{"formula": "the gas-phase reaction Si(CH3)3(N(CH3)2) + Si(OH)(NH2)3 → Si(CH3)3(OSi(NH2)3) + HN(CH3)2", "case": "second reactant: a molecular model of a silanol on nitride; surface modeled: silicon nitride", "xc": "PW6B95-D3(BJ)//ωB97X-D3(BJ)", "remark": "not checked against measurements", "Δ_rH(298 K) [kJ/mol]": -72.7}
{"formula": "clean TiN(100)", "case": "S atom (bonded to H and C, and to Ti of the surface) of intact adsorbed PhSH, coverage 0.86 per nm²", "xc": "PBEsol ΔSCF on r²SCAN+rVV10 geometries", "remark": "not checked against measurements", "core-level S 2p3/2 binding-energy shift (relative to S bonded to H and C in gaseous PhSH, after adding the adsorbate-free surface's work function) [eV]": -2.08}